Simulation summary

Crystal, Symmetry, Method, Result
Bi2Cu2InO4Te2, "I4/mmm, No. 139", r2SCAN+rVV10, bismuth 6s density of states at the Fermi energy per eV per bismuth atom 0.019; bismuth 6p density of states at the Fermi energy per eV per bismuth atom 0.045; copper 3d density of states at the Fermi energy per eV per copper atom 0.20; indium 5s density of states at the Fermi energy per eV per indium atom 0.00; indium 5p density of states at the Fermi energy per eV per indium atom 0.001; oxygen 2p density of states at the Fermi energy per eV per oxygen atom 0.018
TiNiAu2, "Pmmn, No. 59", DFT (r2SCAN), titanium 3d density of states at the Fermi energy per eV per titanium atom 0.90; nickel 3d density of states at the Fermi energy per eV per nickel atom 0.35; gold 5d density of states at the Fermi energy per eV per gold atom 0.095
Ba3Pd2In9, "Immm, No. 71", DFT (r2SCAN), barium 5d density of states at the Fermi energy per eV per barium atom 0.51; palladium 4d density of states at the Fermi energy per eV per palladium atom 0.21; indium 5s density of states at the Fermi energy per eV per indium atom 0.051; indium 5p density of states at the Fermi energy per eV per indium atom 0.35
ZrNiGe2, "P4/nmm, No. 129", DFT (r2SCAN), zirconium 4d density of states at the Fermi energy per eV per zirconium atom 0.86; nickel 3d density of states at the Fermi energy per eV per nickel atom 0.64; germanium 4s density of states at the Fermi energy per eV per germanium atom 0.021; germanium 4p density of states at the Fermi energy per eV per germanium atom 0.26
HfCu6Al, "Pmm2, No. 25", DFT (r2SCAN), hafnium 5d density of states at the Fermi energy per eV per hafnium atom 1.02; copper 3d density of states at the Fermi energy per eV per copper atom 0.098; aluminum 3p density of states at the Fermi energy per eV per aluminum atom 0.24
Fe4Pd5, "P63/mcm, No. 193", DFT (r2SCAN), iron 3d density of states at the Fermi energy per eV per iron atom 0.88; palladium 4d density of states at the Fermi energy per eV per palladium atom 0.25
ScFeRu, "Imma, No. 74", DFT (r2SCAN), scandium 3d density of states at the Fermi energy per eV per scandium atom 0.37; iron 3d density of states at the Fermi energy per eV per iron atom 0.53; ruthenium 4d density of states at the Fermi energy per eV per ruthenium atom 0.77
YFe6Ga6, "Immm, No. 71", DFT (r2SCAN), yttrium 4d density of states at the Fermi energy per eV per yttrium atom 0.38; iron 3d density of states at the Fermi energy per eV per iron atom 0.51; gallium 4s density of states at the Fermi energy per eV per gallium atom 0.025; gallium 4p density of states at the Fermi energy per eV per gallium atom 0.27
Hf2CuAl, "Amm2, No. 38", DFT (r2SCAN), hafnium 5d density of states at the Fermi energy per eV per hafnium atom 1.23; copper 3d density of states at the Fermi energy per eV per copper atom 0.21; aluminum 3p density of states at the Fermi energy per eV per aluminum atom 0.33
SrIrGa3, Cmcm, DFT (r2SCAN), strontium 4d density of states at the Fermi energy per eV per strontium atom 0.41; iridium 5d density of states at the Fermi energy per eV per iridium atom 0.53; gallium 4s density of states at the Fermi energy per eV per gallium atom 0.040; gallium 4p density of states at the Fermi energy per eV per gallium atom 0.35
ZrNiIn5, "P4/mmm, No. 123", DFT (r2SCAN), zirconium 4d density of states at the Fermi energy per eV per zirconium atom 0.79; nickel 3d density of states at the Fermi energy per eV per nickel atom 0.49; indium 5s density of states at the Fermi energy per eV per indium atom 0.099; indium 5p density of states at the Fermi energy per eV per indium atom 0.23
Y2AuIn, "Fm-3m, No. 225", DFT (r2SCAN), yttrium 4d density of states at the Fermi energy per eV per yttrium atom 0.74; gold 5d density of states at the Fermi energy per eV per gold atom 0.088; indium 5s density of states at the Fermi energy per eV per indium atom 0.025; indium 5p density of states at the Fermi energy per eV per indium atom 0.19
Sc4PtIn3, P4/mmm, DFT (r2SCAN), scandium 3d density of states at the Fermi energy per eV per scandium atom 0.92; platinum 5d density of states at the Fermi energy per eV per platinum atom 0.25; indium 5s density of states at the Fermi energy per eV per indium atom 0.032; indium 5p density of states at the Fermi energy per eV per indium atom 0.25
Gd3Cu2Ge4, "C2/m, No. 12", DFT (r2SCAN), gadolinium 5d density of states at the Fermi energy per eV per gadolinium atom 0.52; gadolinium 4f density of states at the Fermi energy per eV per gadolinium atom 0.021; copper 3d density of states at the Fermi energy per eV per copper atom 0.069; germanium 4s density of states at the Fermi energy per eV per germanium atom 0.021; germanium 4p density of states at the Fermi energy per eV per germanium atom 0.14
SrPt2AlSi, "I-4m2, No. 119", DFT (r2SCAN), strontium 4d density of states at the Fermi energy per eV per strontium atom 0.42; platinum 5d density of states at the Fermi energy per eV per platinum atom 0.26; aluminum 3p density of states at the Fermi energy per eV per aluminum atom 0.40; silicon 3p density of states at the Fermi energy per eV per silicon atom 0.49
Sc3CuGe3, "C2/m, No. 12", DFT (r2SCAN), scandium 3d density of states at the Fermi energy per eV per scandium atom 0.78; copper 3d density of states at the Fermi energy per eV per copper atom 0.10; germanium 4s density of states at the Fermi energy per eV per germanium atom 0.011; germanium 4p density of states at the Fermi energy per eV per germanium atom 0.17
Cu3Au, "Pmmn, No. 59", DFT (r2SCAN), copper 3d density of states at the Fermi energy per eV per copper atom 0.096; gold 5d density of states at the Fermi energy per eV per gold atom 0.079
Hf2ZnAl, "Amm2, No. 38", DFT (r2SCAN), hafnium 5d density of states at the Fermi energy per eV per hafnium atom 0.95; zinc 3d density of states at the Fermi energy per eV per zinc atom 0.023; aluminum 3p density of states at the Fermi energy per eV per aluminum atom 0.20
Sn4SeS5, "C2/m, No. 12", r2SCAN+rVV10, tin 5s density of states at the Fermi energy per eV per tin atom 0.21; tin 5p density of states at the Fermi energy per eV per tin atom 0.087; selenium 4p density of states at the Fermi energy per eV per selenium atom 0.24; sulfur 3p density of states at the Fermi energy per eV per sulfur atom 0.23
AuSb2As2, "C2/m, No. 12", r2SCAN+rVV10, gold 5d density of states at the Fermi energy per eV per gold atom 0.091; antimony 5s density of states at the Fermi energy per eV per antimony atom 0.050; antimony 5p density of states at the Fermi energy per eV per antimony atom 0.27; arsenic 4s density of states at the Fermi energy per eV per arsenic atom 0.029; arsenic 4p density of states at the Fermi energy per eV per arsenic atom 0.31
LaMgTe2, "Amm2, No. 38", r2SCAN+rVV10, lanthanum 5d density of states at the Fermi energy per eV per lanthanum atom 0.23; lanthanum 4f density of states at the Fermi energy per eV per lanthanum atom 0.041; tellurium 5s density of states at the Fermi energy per eV per tellurium atom 0.001; tellurium 5p density of states at the Fermi energy per eV per tellurium atom 0.041
MnP-type RhSb, -, DFT (r2SCAN), rhodium 4d density of states at the Fermi energy per eV per rhodium atom 0.45; antimony 5s density of states at the Fermi energy per eV per antimony atom 0.064; antimony 5p density of states at the Fermi energy per eV per antimony atom 0.20
Fe5RhPt4, "Pmmm, No. 47", DFT (r2SCAN), iron 3d density of states at the Fermi energy per eV per iron atom 0.49; rhodium 4d density of states at the Fermi energy per eV per rhodium atom 0.36; platinum 5d density of states at the Fermi energy per eV per platinum atom 0.21
Zr2FePdCu2In2, "P-4m2, No. 115", DFT (r2SCAN), zirconium 4d density of states at the Fermi energy per eV per zirconium atom 0.94; iron 3d density of states at the Fermi energy per eV per iron atom 0.58; palladium 4d density of states at the Fermi energy per eV per palladium atom 0.14; copper 3d density of states at the Fermi energy per eV per copper atom 0.18; indium 5s density of states at the Fermi energy per eV per indium atom 0.010; indium 5p density of states at the Fermi energy per eV per indium atom 0.29